{"compound": "ordered WTe0.75S1.25", "system": "free-standing 2D crystal", "method": "WC", "electronic DOS in a window of about ±0.2 eV centered on the Fermi energy [states/eV per atom]": 0.237}
{"compound": "tetragonal CoNiRuAl", "space_group": "I-4m2", "method": "PBEsol", "mass density [g/cm3]": 8.548, "average nearest-neighbor distance ⟨dNN⟩ [Å]": 2.552, "unit-cell parameter a [Å]": 3.609, "lattice constant c [Å]": 7.327, "average nearest-neighbor distance at the 12-coordinate Ru site [Å]": 2.565}